Simulation summary

Within r²SCAN, an O atom (bonded to 1 In, 1 Ga and 1 Zn; 3.85 Å from the defect) at interstitial H (charge -1; as a hydroxyl; nearest metals Zn at 2.5 Å, In at 2.5 Å, In at 2.5 Å, In at 2.7 Å and Zn at 2.9 Å) in amorphous phase of In-Ga-Zn-O with 4:2:3 cation stoichiometry (remark: not checked against measurements; a learned potential made the glass; it may ionize in a larger cell; metals trap two of the electrons, and in HSE06 such forms are almost never as stable as charge +1; without the cell's charged background, about 0.2 eV higher per unit of positive charge; with the core hole its sign may differ) is found to have an O 1s BE shift (initial state only) vs. mean O BE of the defect-free film of -0.16 eV and an O 1s binding energy shift without final-state effects, relative to the same atom in the absence of the defect of 0.11 eV.

Within HSE06 on r²SCAN geometries (VASP), interstitial He at the extrinsic stacking fault on (111) in Ge (Fd-3m) (charge 0, relative to its lowest site in the bulk) (remark: not checked against measurements) is found to have a site energy at 0.4 Å from the fault center with 4 Ge neighbors of -0.007 eV and a site energy at 3.3 Å from the fault center with 6 Ge neighbors of -0.273 eV.

Within transition-state theory on r²SCAN+rVV10, the reaction Si2H6(g) → Si2H5* + H* (dissociative adsorption) at the two atoms of one dimer (bare Si and bare Si) on clean Si(001)-2×1, with one Ge atom in the nearest like top site that isn't bonded to the site (2.36 nm² cell) (remark: this method missed its lab check on barriers) is found to have a log10 r (r in s⁻¹ per free site), from the gas phase at 1 Torr and 400 °C of 4.0, a log10 r (r in s⁻¹ per free site), from the gas phase at 1 Torr and 600 °C of 3.3, a log10 r (r in s⁻¹ per free site), from the gas phase at 1 Torr and 800 °C of 3.0, a log10 r (r in s⁻¹ per free site), from the gas phase at 1 Torr and 1000 °C of 2.8, a log10(k/s⁻¹) from the adsorbed state at 400 °C of 10.2 and a log10(k/s⁻¹) from the adsorbed state at 600 °C of 10.5.

solid In(C9H19N2)2Cl (C9H19N2 has SMILES CCC(=NC(C)C)[N-]C(C)C) (molecular crystal, space group C2/c, 2 formula units per primitive cell, hypothetical packing copied from the Al analogue) was studied in rev-vdW-DF2, where its mean r(In–Cl) equals 2.428 Å, its mean r(In–N) equals 2.227 Å, its intermolecular d_min(Cl···H) equals 2.68 Å, its intermolecular d_min(C···H) equals 2.71 Å, its shortest H···H contact between neighboring molecules equals 2.25 Å and its intermolecular d_min(In···C) equals 4.33 Å.

Within GGA-PBEsol, In_6 on the (101) surface of α-cristobalite SiO2 bearing 4.9 F atoms per nm² (unreacted adsorbed state) (remark: the same calculation in r2SCAN+rVV10 missed its lab check; the program warned about an electronic state; the flat form isn't level) is found to have an energy of the heaped or upright form less the flat-lying form of -0.35 eV.

Within vdW-DF2, the NH3 + bare TiN(111) (Ti-terminated) system (molecular adsorption, coverage 1.08 nm⁻²) is found to have a shortest adsorbate–surface N–Ti distance of 2.31 Å.

the elementary step N(CH3)3* + * → CH3N(CH2)CH3* + H* on Al3Ta(110) with Al termination was studied in harmonic transition-state theory on optB88-vdW//rev-vdW-DF2 (remark: the same calculation in rev-vdW-DF2 missed its lab check on barriers), where its log10 k_fwd (s⁻¹) at 200 °C equals -2.4, its log10 k_fwd (s⁻¹) at 300 °C equals 0.2, its log10 k_fwd (s⁻¹) at 400 °C equals 2.1 and its log10 γ at 300 °C, γ = reaction probability per gas-surface collision equals -7.2.

Within LDA, a bilayer van der Waals heterostructure of SnS2 on GaS with parallel AbbA BcA stacking (stacking listed bottom to top, anions in uppercase, layers strained to a common in-plane lattice constant) (remark: not checked against measurements) is found to have a calculated VBM–CBM gap of 1.0 eV.

polar orthorhombic (Pca21) Hf0.5Zr0.5O2 with Sc on 18.8% of the cation sites and compensating vacancies on 4.69% of the O sites (zero pressure, one Hf13Zr13Sc6O61 SQS) was studied in r²SCAN+rVV10 (remark: the polar phase is strongly distorted; a more distorted form of the stress-free polar phase is lower), where its O effective coordination number equals 3.5 and its mean bond length around O equals 2.135 Å.

electron-impact cracking of CoI3 gas to CoI2⁺ + I + 2e⁻ was studied in r²SCAN-D4//ωB97X-D3(BJ) (remark: not checked against measurements; includes a large, rough spin-orbit shift; a ground state's spin is unsure), where its thermochemical onset at 0 K equals 10.41 eV.

Within HSE06, a Si dangling bond (backed by two Si and one Ge, a model of the Pb1 centre) near the interface of SiO2 on Si0.5Ge0.5(001) strained to the silicon lattice (1.0 Å deep in Si0.5Ge0.5, measured from interface 1) (remark: one site in one model) is found to have a net spin magnetic moment in charge state +1 of 0.00 μB, a shortest interatomic distance from the Si atom to a bonded neighbor, Si, charge state +1 of 2.269 Å and an IAO atomic charge of Si for the defect in charge state +1 of 0.15 e.

Within r²SCAN + defect scattering theory, Sn_Nb in niobium (No. 229) is found to have a dilute-limit defect resistivity per at.% of 5.61 μΩ cm per at.%.

the amorphous phase of In-Ga-Zn-O with 2:1:1 cation stoichiometry (melt-quench model no. 6, without defects) was studied in LAK ΔSCF on r²SCAN geometries (remark: such values missed their lab check; a learned potential made the glass), where its change in the mean O 1s − In 3d binding energy difference relative to crystalline In2O3 equals 0.11 eV, its shift in the mean binding-energy separation (O 1s minus Ga 2p) with respect to crystalline β-Ga2O3 equals -0.34 eV and its change in the mean O 1s − Zn 2p binding energy difference relative to crystalline ZnO equals -0.48 eV.

Within PBEsol + Boltzmann transport with a constant mean free path, sodium thallide (No. 63) (r2SCAN-relaxed structure, c < b < a) (remark: not checked against measurements) is found to have a transverse orbital magnetoresistance Δρ/ρ at Bλ = 100 T nm (averaged over three axes) of 4.5 %, a transverse orbital magnetoresistance Δρ/ρ at Bλ = 1000 T nm (averaged over three axes) of 87 %, an orbital Δρ/ρ (B ∥ I, three-axis average, Bℓ = 100 T nm) of 2.0 % and an orbital Δρ/ρ (B ∥ I, three-axis average, Bℓ = 1000 T nm) of 26 %.

Within optB88-vdW//rev-vdW-DF2, Pt(CH3)Cp adsorbed on Si-terminated PtSi(011) (axes b < a < c) (remark: the same calculation in rev-vdW-DF2 missed its lab check; the surface itself rearranges) is found to have an E_form (ref. Pt(s), CH4(g), H2(g)) of 5.49 eV.

A Ga atom (bonded to 5 O; 3.97 Å from the defect) at an O vacancy (charge 0; the missing O was bonded to 1 In, 1 Ga and 2 Zn; nearest metals Zn at 1.7 Å, Zn at 1.7 Å, Ga at 1.7 Å, In at 2.4 Å and In at 3.4 Å) in a-InGaZnO4 cooled at a rate of 270 × 10¹² K/s was studied in r²SCAN (remark: not checked against measurements; a learned potential made the glass; includes a lasting rearrangement of the glass; with the core hole its sign may differ), where its Ga 1s BE shift (initial state only) vs. mean Ga BE of the defect-free film equals -0.20 eV and its Ga 1s binding energy shift without final-state effects, relative to the same atom in the absence of the defect equals -0.09 eV.